Computed values

RbCuH2 (Fd-3m); LDA; electron band mass: 0.21 m_e
MgCdS2 (Pna21); SCAN; theoretical band gap Eg: 2.7 eV
BaAlGeF (P4/nmm), neutral Ba interstitial, 32-atom cell; PBEsol+D3(BJ); theoretical E_gap (HOMO-LUMO): 0.000 eV
GeInPt₅ (No. 123), neutral platinum monovacancy (12-fold site), 28-site supercell; r2SCAN; mean radial shift ⟨Δr⟩ of the defect's first neighbours (negative if inward): -0.038 Å; maximum change in position of a host atom: 0.103 Å
AuCu3Sn4 (P-3m1), (10-10) surface, 7.2 Å film; PBEsol; surface energy γ: 0.9 J/m²
Ac₄Ag₃CuO₄S₃Se (No. 8); MACE-MPA-0 (machine-learned potential); average volume per atom: 20 Å³/atom
HfTaAl4 (F-43m), Ti substituting for Hf, 1 in 4; revTPSS; DOS within ~0.4 eV of EF: 0.477 states/eV per atom
CaN₂O₄SrTa₂ (No. 6); PBEsol; static εr: 46